DFT results

1. Hf3PtS4Se4 in Cm, neutral S vacancy (site 1 of 4), 24-atom cell: GW (G0W0@r2SCAN) calculated largest eigenvalue gap in the neighborhood of the Fermi level 1.187 eV, calculated E<sub>LUMO</sub> − E<sub>HOMO</sub> 1.187 eV
2. SrNi3Ge2 in P63/mmc, (10-10) surface, 6.9 Å film: HISS DOS near E<sub>F</sub> (about ±0.2 eV) 0.491 states/eV per atom
3. MnNi<sub>3</sub>S<sub>4</sub> in P-43m, chromium dopant on a manganese site (Cr<sub>Mn</sub>), 1 of 4 replaced: DFT-r2SCAN ΔE<sub>sub</sub> -0.33 eV
4. Sc<sub>2</sub>AsS in R-3m, molybdenum dopant on a scandium site (Mo<sub>Sc</sub>), 1 of 14 replaced: DFT-PBEsol ΔE<sub>sub</sub> 3.63 eV
5. (10-10)-oriented V<sub>3</sub>W<sub>3</sub>Ge<sub>2</sub> surface in R32, 5.9 Å thick film: DFT-HSE06 DOS near E<sub>F</sub> (about ±0.2 eV) 0.415 states/eV per atom
6. Hf<sub>3</sub>ZrN<sub>2</sub> in P-3m1, oxygen dopant on a nitrogen site (O<sub>N</sub>) (next to 6 Hf), 1 of 12 replaced: DFT-HSE06 ΔE<sub>sub</sub> -1.37 eV
7. SrCaZnP2 in Cmc21: DFT-PBEsol lowest Γ-point phonon frequency excluding acoustic modes (imaginary reported as negative) 89.02 cm⁻¹
8. CaPb2SnTe4 in P2/m: DFT-r2SCAN E<sub>form</sub> -0.79 eV/atom
9. ZrTiGeSi<sub>3</sub> in C2: DFT-r2SCAN DOS near E<sub>F</sub> (about ±0.2 eV) 0.337 states/eV per atom
10. chalcopyrite copper aluminum diselenide in I-42d, ruthenium dopant on an aluminum site (Ru<sub>Al</sub>), 1 of 10 replaced: DFT-r2SCAN net magnetic moment of the simulation cell (spin only) 1 μB, largest atomic spin magnetic moment 0.732 μB
11. (010)-oriented Cs<sub>4</sub>RhO<sub>4</sub> surface in C2/m, 13.2 Å thick film: r2SCAN+D3(BJ)-ATM total magnetic moment per atom 0.33 μB per atom
12. Ag<sub>3</sub>TeS<sub>3</sub>F in R3m: TASK strong-absorption edge at α = 10 × 10⁴ cm⁻¹ 2.479 eV, optical reflectance for 589 nm light 21.09 %, RI at 589 nm 2.699, optical constant k at λ = 589 nm 0.007, RI at 193 nm 1.984, optical constant k at λ = 193 nm 0.979